First-principles data

[r2SCAN meta-GGA] Ce2CmO6 in P-3m1: average volume of cerium atoms by Bader partitioning = 14.9 Å^3, mean Bader volume per curium atom = 15.0 Å^3, average volume of oxygen atoms by Bader partitioning = 12.5 Å^3